First-principles data

Within r²SCAN, the (001) facet of LuU2O2Se3 [I4/mmm, tetragonal] (remark: on the Se side of (001), next to Se and U) is found to have a barrier to splitting gaseous H2 in r2SCAN of 1.918 eV, an energy of H2's fragments side by side in r2SCAN of 1.80 eV and a transition-state energy for splitting H2 in r2SCAN of 1.92 eV.
Within r²SCAN, the (310) facet of Sm2MgSe4 [Fd-3m, cubic] is found to have an adsorption energy of whole H2 in r2SCAN of -0.19 eV.
TmCoSi2 [Cmcm] was studied in r²SCAN, where its shear modulus equals 64 GPa and its Young's modulus equals 167 GPa.
CdCN2 (cadmium cyanamide) [R-3m, rhombohedral] was studied in HSE06+D3, where its formation energy equals 0.07 eV/atom.
Within r2SCAN+U, CrF3 (chromium(III) fluoride) [R-3c, rhombohedral] is found to have a bulk modulus of 45 GPa. In the lab, it shows a bulk modulus of 29.2 GPa.
Within r²SCAN, the (012) surface of K2CuTaSe4 [Fddd] is found to have a surface energy of 0.18 J/m2.
Sr3Ga3TaSi2O14 [P321] was studied in the study of doping limits (r2SCAN, against HSE06's band edges), where its n-type doping limit below the conduction-band bottom equals 0.84 eV and its p-type doping limit above the valence-band top equals 1.89 eV.
Within r²SCAN, the (110) facet of Fe5Si2B [I4/mcm, tetragonal] is found to have a surface energy of 2.19 J/m2.
Within r2SCAN+rVV10, CdBeS2 [Pna2_1, orthorhombic] is found to have a volume of 18.9 Å³/atom.
Within r²SCAN, FeHf14ZrO32 [P1, triclinic] is found to have a density of 9.50 g/cm³, an energy above competing phases of 29 meV/atom and a cohesive energy of 7.59 eV/atom.
Within the study of doping limits (r2SCAN, against HSE06's band edges), ZnAl2Te4 [I-4] is found to have a n-type doping limit below the conduction-band bottom of 0.64 eV, a p-type doping limit above the valence-band top of 0.53 eV and a higher doping limit of 0.64 eV.
Within r2SCAN+rVV10, without spin-orbit coupling, averaged at 300 K, over all directions, AlGeO3 [P-31m, trigonal] is found to have a mean hole mass of 0.78 mₑ.
Within r2SCAN+rVV10, the (001) facet of Cu2CdSnTeSe3 [Cm, monoclinic] (remark: from the mean of two faces 0.3 eV apart) is found to have a semilocal electron affinity of 4.73 eV and a semilocal ionisation energy of 4.83 eV.
Within r²SCAN, the (012) surface of HfTi7O16 [P1] is found to have a surface energy of 1.04 J/m2.
Within r²SCAN, interstitial F in Mg4ZrN4 [P-1] is found to have a volume that one added F atom takes up of -16.4 Å³ and a change of the cell's net moment with one F atom added of 1 μB.
The (100) facet of PbTiO3 (lead titanate) [Amm2, orthorhombic] was studied in r2SCAN+rVV10, where its ionization potential equals 5.71 eV. Measurements on PbTiO3 (P4mm) find an ionisation energy of 6.9 eV (valence band maximum relative to vacuum).